{"formula": "HfBiTe", "case": "sheet, two layers, parallel, Te over Te", "xc": "HSE06+D3(BJ)", "remark": "doubtful", "electron work function [eV]": 4.66}
{"formula": "cesium cyanide", "sg": "No. 160", "xc": "PBEsol+D3", "average volume per atom [A^3/atom]": 23.4}
{"formula": "Mg5Cd5Y2", "sg": "Pmma", "case": "2 + 2 superlattice", "xc": "PET-OMat-S (machine-learned potential)", "isotropic shear modulus μ (Hill approximation) [GPa]": 16.41, "E_Hill [GPa]": 43.51, "ν_VRH": 0.326, "polycrystalline longitudinal elastic wave velocity v_l [km/s]": 3.559, "transverse elastic wave velocity in the polycrystal [km/s]": 1.810, "Debye temperature derived from elastic moduli [K]": 210.0}
{"formula": "LiMgYAg", "sg": "No. 25", "case": "2/2 superlattice", "xc": "DFT (r2SCAN)", "average volume per atom [A^3/atom]": 21.7}
{"formula": "ordered FrZn0.5Cd0.5As", "sg": "No. 187", "case": "2/2 superlattice", "xc": "hybrid DFT (HSE06)", "second-order elastic constant C44 [GPa]": 10.73, "ν_VRH": 0.252, "polycrystalline longitudinal elastic wave velocity v_l [km/s]": 2.840, "transverse elastic wave velocity in the polycrystal [km/s]": 1.636, "Debye temperature derived from elastic moduli [K]": 166.0}
{"formula": "Ni2ZnHgGa2", "sg": "P-4m2", "case": "2 + 2 superlattice", "xc": "DFT (r2SCAN)", "reflectance at 589 nm [%]": 40.22, "real part of the complex refractive index at 589 nm": 2.269, "absorption index k at 589 nm": 2.120, "real part of the complex refractive index at 193 nm": 1.003, "absorption index k at 193 nm": 2.041}
{"formula": "LaYOs4", "sg": "No. 216", "case": "1/1 superlattice", "xc": "DFT-PBEsol", "density ρ [g/cm3]": 15.03, "mean NN distance [Å]": 2.833, "length of lattice vector a [Å]": 7.589, "average bond length from Y to its 16 closest atoms [Å]": 3.181, "average bond length from La to its 16 closest atoms [Å]": 3.182}
{"formula": "Sb2S2Te", "case": "2D sheet, bilayer, parallel stacking, S over S", "xc": "r2SCAN+D3(BJ)", "bilayer binding energy [J m⁻²]": 0.174}
{"formula": "BaPt2Ag2Au", "sg": "No. 66", "xc": "PET-OMAD-S (machine-learned potential)", "E_f [eV atom⁻¹]": -0.28}
{"formula": "vanadium ditelluride", "sg": "No. 164", "xc": "r2SCAN+rVV10", "E_f [eV atom⁻¹]": -0.44}
{"formula": "ordered Ca3Si0.5Ge0.5O", "sg": "No. 123", "case": "2/2 superlattice", "xc": "hybrid DFT (HSE06)", "average volume per atom [A^3/atom]": 20.9}
{"formula": "ordered Cd0.5Hg0.5Se", "sg": "No. 166", "xc": "hybrid DFT (HSE06)", "E_f [eV atom⁻¹]": -0.33}